Simulation summary

| compound | space group | system | theory | result |
|---|---|---|---|---|
| Cu2CoGa | Fm-3m, no. 225 | - | DFT-r2SCAN | total magnetic moment per atom 0.35 Bohr magnetons per atom |
| Sb2Se2Te | - | two-dimensional crystal | PBE+D3(BJ) | hole conductivity effective mass (directional harmonic mean) 0.458 m_0 |
| ZnGeCl6 | R-3 | - | HSE06@PBE | calculated E_g^dir 2.438 eV |
| LaAgOSe | P3m1, no. 156 | - | SevenNet-l3i5+D3(BJ) (machine-learned potential) | stiffness matrix element C44 6.59 GPa; Voigt-Reuss-Hill Poisson ratio ν_VRH 0.416; polycrystalline longitudinal sound velocity 3.632 km s⁻¹; transverse elastic wave velocity in the polycrystal 1.378 km s⁻¹; Debye temperature from elastic wave velocities 163.4 K |